Simulation summary

Q: What does RPA+rSE@PBEsol//r²SCAN+rVV10 give for NH₃/Si(111):H, with each top-layer Si bonded to a single H (coverage 0.87 per nm², intact) (remark: not checked against measurements)?
A: The adsorption energy (negative if bound) is -0.14 eV.

Q: What does RPBE//rev-vdW-DF2 give for Al(CH₃)₃ on the Al-terminated (001) surface of θ-phase CuAl₂ (remark: the same calculation in rev-vdW-DF2 missed its lab check)?
A: The adsorption energy E_ads (negative = bound) is -0.21 eV and the formation energy relative to Al(s), CH₄(g) and H₂(g) is 1.90 eV.

Q: What does RPBE//rev-vdW-DF2 give for CH₃CH(CH₃)CH(CH₃)CH₃ on Ru(10-15) (remark: the same calculation in rev-vdW-DF2 missed its lab check)?
A: The adsorption energy E_ads (negative = bound) is 0.34 eV and the reaction energy of formation from gaseous CH₄ and gaseous H₂ is 4.41 eV.

Q: What does r²SCAN+rVV10 give for AlMe2(OiPr) adsorbed on hydroxylated bixbyite Y2O3(111), with 3.1 bridging OH per nm² (coverage 0.52 per nm², intact) (remark: not checked against measurements; counts from the monomer, though the vapour can be largely dimers)?
A: The adsorption energy (negative if bound) is -3.59 eV.

Task: estimate the RPBE-D3//r²SCAN+rVV10 result for adsorbed XeF₂ on rutile TiO₂(110) after fluorination to 5.2 terminal plus 5.2 bridging F per nm² (coverage 0.87 per nm², intact) (remark: not checked against measurements; depends on the slab's thickness; the surface is metastable, as it has a lower form).
Answer: adsorption energy (negative if bound) -0.19 eV

Task: estimate the RPBE-D3//r²SCAN+rVV10 result for SiMe3Cl adsorbed on hydroxylated hexagonal La2O3(0001), with 10.0 OH per nm² (coverage 0.83 per nm², intact) (remark: not checked against measurements; one of several forms of this termination; the surface is metastable, as it has a lower form; at best metastable, as a reacted form is lower in r2SCAN+rVV10).
Answer: adsorption energy (negative if bound) -0.68 eV

Task: estimate the ωB97M-V//r²SCAN+rVV10 result for PH₃ adsorbate on non-crystalline HfO₂ with an areal density of 6.7 OH groups per nm² (coverage 0.84 per nm², intact) (remark: not checked against measurements; one small patch, and a learned potential made the glass).
Answer: adsorption energy (negative if bound) -0.61 eV

Q: What does RPBE//rev-vdW-DF2 give for Br₂* on Si-terminated t-MoSi₂(112) (remark: the same calculation in rev-vdW-DF2 missed its lab check)?
A: The adsorption energy E_ads (negative = bound) is -1.00 eV and the reaction energy of formation from gaseous HBr and gaseous H₂ is -0.05 eV.